## Ra2TeH2 in #139
DFT (r2SCAN) results
lattice constant a: 4.525 Å
lattice parameter c: 14.45 Å
theoretical density: 6.530 g/cm^3
⟨d_NN⟩: 2.967 Å
mean Te–neighbor distance (20 nearest neighbors): 4.125 Å

## Zn2NI in Pnma, (001) surface, 11.8 Å film
DFT-PBEsol results
ionization potential (IP): 6.15 eV

## NaSr3Sb2H in Immm, (100) surface, 9.4 Å film
DFT-PBEsol results
electron affinity: 2.29 eV

## Co7Ni2Cu in P3m1
EAM (force field) results
G_H: 67.48 GPa
Hill Young's modulus E_H: 179.3 GPa
elastic stiffness c11: 270.0 GPa
elastic stiffness c12: 148.6 GPa
elastic stiffness c13: 103.7 GPa
elastic stiffness c33: 316.4 GPa

## strontium platinum germanide (SrPtGe3) in #107, (1 0 0) facet, 9.0 Å thick film
DFT (r2SCAN) results
remark: doubtful
DOS near E_F (about ±0.2 eV): 0.348 states/eV per atom

## Pt3Ag2 in I4/mmm, (110) surface, 7.8 Å film
hybrid DFT (HSE06) results
E_vac − E_F: 4.98 eV

## Hf4Ni3Au in Pm
DFT-PBEsol results
calculated band gap E_g: 0.00 eV

## cobalt thallium selenide (Co2TlSe2) in #139, (1 0 1) facet, 3.6 Å thick film
DFT (LDA) results
remark: doubtful: it includes the strain energy of another functional's geometry
surface energy σ: 0.80 J/m²

## hexagonal Mn3Sn, Zn-on-Sn substitution, 1 out of 6
hybrid DFT (HSE06) results
DOS near E_F (about ±0.4 eV): 0.498 states/eV per atom
spin polarisation near the Fermi level: -53.82 %
total magnetic moment per cell: 73.84 μ_B
largest on-site spin moment: 4.202 μ_B

## AgInSbS4 in #74, P-on-S substitution (next to 1 Ag, 1 In and 2 Sb), 1 out of 16
PET-OMAD-S (machine-learned potential) results
substitutional energy: 1.02 eV

## Ba-Sr-Mg compound Ba2Sr8Mg in #12, (1 1 0) facet, 6.1 Å thick film
DFT-PBEsol results
E_vac − E_F: 2.49 eV

## Na2LiNb3Rh3In3 in #44
SevenNet-l3i5 (machine-learned potential) results
remark: doubtful: it relaxed to a cell whose proportions differ from the given one's by over 8%
bulk modulus K: 108 GPa

## Fe-Mn compound Fe2Mn in #164
DFT (r2SCAN) results
net magnetic moment μ: 1.85 μB per atom

## hafnium iron germanide (HfFe4Ge2) in #136, neutral Hf antisite on the Fe site, calculated in a cell of 28 atoms
r2SCAN+rVV10 results
DOS near E_F (about ±0.4 eV): 0.573 states/eV per atom
spin polarisation near the Fermi level: -24.19 %
total magnetic moment per cell: 35.18 μ_B
largest on-site spin moment: 2.777 μ_B

## Sc3AsTe in #11, Bi-on-Sc substitution (12-fold site), 1 out of 18
DFT-PBEsol results
DOS near E_F (about ±0.4 eV): 0.769 states/eV per atom

## Ni-Au-Cu compound NiAu6Cu5 in #71
HSE03 results
DOS near E_F (about ±0.4 eV): 0.284 states/eV per atom

## Nb-W-Mo compound Nb3WMo2 in #74, (0 0 1) facet, 20.3 Å thick film
DFT (r2SCAN) results
E_vac − E_F: 4.59 eV

## AlB2-type ZrB2 in #191, Co-on-Zr substitution, 1 out of 8
hybrid DFT (HSE06) results
DOS near E_F (about ±0.4 eV): 0.129 states/eV per atom
spin polarisation near the Fermi level: -16.95 %
total magnetic moment per cell: 2.964 μ_B
largest on-site spin moment: 2.357 μ_B

## In7P3As3Sb in #44, Te-on-P substitution (site 2 of 3), 1 out of 6
vdW-DF-C09 results
calculated energy gap between occupied and unoccupied states: 0.000 eV

## Nb-W-Al compound Nb5W4Al in #123
DFT-PBEsol results
bulk modulus K: 223 GPa

## ScCuOS in P4/nmm
r2SCAN-L results
remark: doubtful: it includes the strain energy of another functional's geometry
formation enthalpy: -2.01 eV atom⁻¹

## W2SeTe3 in Pmc21, sheet, 1 layer
HSE12s results
remark: doubtful
electron affinity: 3.41 eV

## indium chromium aluminum oxide (In2CrAlO6) in #146
DD-RSH-CAM results
largest on-site spin moment: 2.658 μ_B

## Ba3Au3In6SiGe2 in Fmm2
WC results
remark: doubtful: it includes the strain energy of another functional's geometry
E_mix (ref. BaAuIn2Ge and BaAuIn2Si, both I4mm): 0.032 meV/atom